DFT results

Formula, Space group, System, Functional, Remark, Result
cubic Y2O3, Ia-3, "vacancy of O, charge -1, spin 1/2, about C1 symmetry, nucleus: Y with 6 O at 2.25 to 2.34 Å, 3.85 Å from the atom with the most spin", hybrid DFT (HSE06), -, net spin on the atom (in its Voronoi cell) 0.075 electrons; net s spin on the atom (in its PAW sphere) 0.003 electrons; net p spin on the atom (in its PAW sphere) 0.007 electrons; net d spin on the atom (in its PAW sphere) 0.042 electrons; net f spin on the atom (in its PAW sphere) 0.002 electrons
native copper oxide modeled as Cu2O(100) with 5.6 bridging OH nm⁻², -, "reaction Ru(dmpd)2 → C14H21Ru* + H* (by C-H scission; Ru(dmpd)2 = bis(2,4-dimethylpentadienyl)ruthenium), lateral cell area 1.43 nm², under 10 Pa of gas", transition-state theory on HSE06-D3(BJ)//r²SCAN+rVV10, "r2SCAN+rVV10 missed its lab check on sticking probabilities; a by-product's leaving isn't counted; the product can fall back, so it assumes a further step that takes 1 s; with estimated vibrations", "log10 of the net rate per site in s⁻¹, ignoring competing reactions (150 °C) -17.0; log10 of the net rate per site in s⁻¹, ignoring competing reactions (250 °C) -16.4; log10 of the net rate per site in s⁻¹, ignoring competing reactions (350 °C) -16.0; log10 of the net rate per site in s⁻¹, ignoring competing reactions (450 °C) -15.7"
a-HfO2 slab with 6.7 surface OH per nm², -, "bis(cyclopentadienyl)dimethylhafnium adsorbed on a full inhibitor layer of acetic acid (bound by AcOH + OH* → C2H3O2* + H2O; 6.7 per nm²), 1.19 nm² periodic slab model", transition-state theory on r²SCAN+rVV10, not checked against measurements; one patch of a glass that a learned potential made; with estimated vibrations, Arrhenius activation energy of molecular desorption (250 °C) 0.70 eV; log10 of the prefactor of molecular desorption in s⁻¹ (250 °C) 17.8; log10 of the rate constant of molecular desorption in s⁻¹ (150 °C) 9.4; log10 of the rate constant of molecular desorption in s⁻¹ (250 °C) 11.0; log10 of the rate constant of molecular desorption in s⁻¹ (350 °C) 12.1
"amorphous SiO2 dried to 1.4 free OH per nm², with strained Si atoms exposed", -, "reaction SiHCl3 → SiCl3* + H*, 1.45 nm² periodic slab model", ωB97M-V//r²SCAN+rVV10, r2SCAN+rVV10 missed its lab check on barriers; one patch of a glass that a learned potential made; the slab has a lower form, activation barrier (from the adsorbed state) 0.78 eV; transition-state energy (relative to the separated reactants) 0.15 eV
"t-Hf0.5Zr0.5O2 (space group P42/nmc) with 6.25% Y on cation sites, 1.56% compensating V_O and 1.56% uncompensated V_O, each per O site", -, "cell and ions relaxed to zero stress, single Hf15Zr15Y2O62 SQS cell", DFT-PBEsol, not checked against measurements, shortest edge of the pseudocubic cell 5.072 Å; middle edge of the pseudocubic cell 5.077 Å; longest edge of the pseudocubic cell 5.147 Å
"amorphous multicomponent oxide with In, Ga and Zn cations in a mole ratio of 10:1:1", -, "O atom (bonded to 4 In at 2.12 to 2.52 Å), quenched structure 4, no defects", LAK on r²SCAN geometries, such values missed their lab check; a learned potential made the glass, quadrupole coupling C_Q of ¹⁷O 1.10 MHz
O vacancy with added F near the amorphous SiO2/amorphous InGaZnO4 interface, -, "d_int = 1.2 Å (in a-InGaZnO4, from interface #2)", HISS, one site in one model; includes a wider rearrangement of the stack; a lower structure may be missing; not checked against measurements, "passivation reaction energy (negative if exothermic) exchanging atoms with F2 molecules (Fermi level at mid-gap of amorphous InGaZnO4) -3.81 eV; passivation reaction energy (negative if exothermic) from HF, releasing 1/2 H2 (Fermi level at mid-gap of amorphous InGaZnO4) -0.77 eV"
splitting of Al(CH3)2Cl* into Al(CH3)Cl* + CH3* on the mixed aluminum/iridium-terminated IrAl(110) surface, -, -, optB88-vdW//rev-vdW-DF2, "the same calculation in rev-vdW-DF2 missed its lab check; only an estimate, as no saddle converged", activation barrier from the adsorbed reactant 0.11 eV; energy of the transition state relative to the gas-phase reactant -1.75 eV
the reaction SiH3N(C(CH3)(NCH3))(CH3)* → Me-amd* + SiH3* on Ni-terminated δ-Ni2Si(100) (axes b < a < c), -, "Me-amd: N,N'-dimethylacetamidinate", rev-vdW-DF2, "this method missed its lab check; it probably has a faster way to split; only an estimate, as no saddle converged", activation barrier from the adsorbed reactant 0.73 eV; energy of the transition state relative to the gas-phase reactant -2.09 eV
gas-phase dissociative ionization e⁻ + RhCp(CO)(CNMe) → RhCp(CO) + CNMe⁺ + 2 e⁻, -, CNMe: methyl isocyanide, B2GP-PLYP-D3(BJ)//ωB97X-D3(BJ), not checked against measurements; a ground state's spin is unsure, thermochemical threshold energy at 0 K 13.84 eV
"indium gallium oxide (amorphous, 1 In per 1 Ga)", -, "O atom (neighbours Ga at 1.86 Å (which has 3 O), Ga at 1.94 Å (5 O), In at 2.07 Å (7 O); 3.32 Å from the defect) at an O vacancy (charge 0; the missing O was bonded to 1 In and 2 Ga; nearest metals Ga at 1.6 Å, In at 1.6 Å, Ga at 2.7 Å, Ga at 3.0 Å and In at 3.2 Å)", r²SCAN ΔSCF, not checked against measurements; a learned potential made the glass, core-level O 1s binding-energy shift (relative to its element's mean in the defect-free film) -0.88 eV
gaseous MoOCl4, -, name: tetrachlorooxomolybdenum, ωB97M-V without VV10//ωB97X-D3(BJ), -, dipole moment 0.01 D